1. SiHF(a) → SiH(a) + F(a) on the Mo(111) facet: optB88-vdW//rev-vdW-DF2 (remark: not checked against measurements) energy of reaction with all species adsorbed separately -0.35 eV
2. clean Cu(100) surface, etch step Cl2(g) → 2 Cl (each on 4 Cu) (Cl2 breaking its Cl-Cl bond), in-plane supercell area: 1.01 nm2: rev-vdW-DF2//r2SCAN+rVV10 (remark: not checked against measurements) energy of reaction, separated reactants to product -4.27 eV